hexagonal La2O3, F–Zr defect pair (F(O)–Zr(La)), net charge 0, on the oxygen lattice site with 6 O–La bonds of 2.73 Å by r²SCAN (remark: such values missed their lab check) => initial-state O 1s binding-energy shift from the perfect crystal (one atom 3.6 Å from the defect's centre, the lower in value of 2 sorts there) 0.05 eV, initial-state O 1s binding-energy shift from the perfect crystal (one atom 3.6 Å from the defect's centre, the higher in value of 2 sorts there) 0.31 eV, initial-state O 1s binding-energy shift from the perfect crystal (one atom 4.2 Å from the defect's centre) 0.03 eV, initial-state O 1s binding-energy shift from the perfect crystal (one atom 4.3 Å from the defect's centre) -0.01 eV
monoclinic ZrO2 (P21/c), Ga on Zr's site next to interstitial F, charge -2, on the O site with 3 Zr at 2.05 to 2.16 Å by r²SCAN (remark: such values missed their lab check) => initial-state O 1s binding-energy shift from the perfect crystal (one atom 1.6 Å from the defect's centre) -1.08 eV, initial-state O 1s binding-energy shift from the perfect crystal (one atom 2.0 Å from the defect's centre) -0.23 eV, initial-state O 1s binding-energy shift from the perfect crystal (one atom 2.2 Å from the defect's centre) -0.11 eV, initial-state O 1s binding-energy shift from the perfect crystal (one atom 2.6 Å from the defect's centre) -0.42 eV, initial-state O 1s binding-energy shift from the perfect crystal (one atom 2.9 Å from the defect's centre) -0.65 eV, initial-state O 1s binding-energy shift from the perfect crystal (one atom 3.1 Å from the defect's centre) -0.53 eV
HfZrO4 (Pc), La on Hf's site next to N on O's site, polar orthorhombic phase, Hf and Zr in alternate (001) planes, charge +2, on the O site with 2 Hf at 2.12 to 2.24 Å and 2 Zr at 2.15 to 2.26 Å by r²SCAN (remark: such values missed their lab check) => initial-state O 1s binding-energy shift from the perfect crystal (one atom 3.0 Å from the defect's centre, the 3rd highest in value of 3 sorts there) 0.03 eV, initial-state O 1s binding-energy shift from the perfect crystal (one atom 3.0 Å from the defect's centre, the 2nd highest in value of 3 sorts there) 0.44 eV, initial-state O 1s binding-energy shift from the perfect crystal (one atom 3.0 Å from the defect's centre, the highest in value of 3 sorts there) 0.57 eV, initial-state O 1s binding-energy shift from the perfect crystal (one atom 3.4 Å from the defect's centre) -0.02 eV, initial-state O 1s binding-energy shift from the perfect crystal (one atom 3.5 Å from the defect's centre) 0.25 eV, initial-state O 1s binding-energy shift from the perfect crystal (one atom 3.8 Å from the defect's centre) 0.10 eV
c-In2O3, Ti–Zn defect pair (Ti(In)–Zn(In)), Q = 0 e, one In site with CN = 6, d(In–O) = 2.18 Å, the other with CN = 6, d(In–O) = 2.13–2.23 Å by r²SCAN (remark: such values missed their lab check) => initial-state O 1s binding-energy shift from the perfect crystal (one atom 3.6 Å from the defect's centre, the lower in value of 2 sorts there) -0.28 eV, initial-state O 1s binding-energy shift from the perfect crystal (one atom 3.6 Å from the defect's centre, the higher in value of 2 sorts there) -0.12 eV, initial-state O 1s binding-energy shift from the perfect crystal (one atom 3.7 Å from the defect's centre) -0.11 eV, initial-state O 1s binding-energy shift from the perfect crystal (one atom 4.3 Å from the defect's centre) 0.12 eV, initial-state O 1s binding-energy shift from the perfect crystal (one atom 4.5 Å from the defect's centre) 0.14 eV